Simulation summary

* rhombohedral CdCl$_2$ in R$\bar{3}$m, no. 166: r2SCAN+D3(BJ) (remark: doubtful: it includes the strain energy of another functional's geometry) formation energy -1.41 eV/atom; vs lab value: formation enthalpy -389 kJ/mol (C19, 298 K)